## Ba4LaPt2Sr3 (space group C2)
r2SCAN results
density ρ: 4.60 g/cm^3
cohesive energy Ec: 3.34 eV atom⁻¹

## N2Ti3 (space group P-3m1)
r2SCAN results
E_f: -1.59 eV atom⁻¹